First-principles data

r2SCAN gives tetragonal LiMg6GaO8 [No. 123] a net magnetic moment μ of 0.00 μB per atom.
r2SCAN predicts that hexagonal TbRhPb [No. 189] (remark: 4f moments left out) has a net magnetic moment μ of 0.00 μB per atom.
r2SCAN gives rhombohedral Bi2TeS2 [No. 160] a net magnetic moment μ of 0.00 μB per atom.
r2SCAN+rVV10 predicts that monoclinic FeTaSe3 [No. 11] has a net magnetic moment μ of 0.00 μB per atom.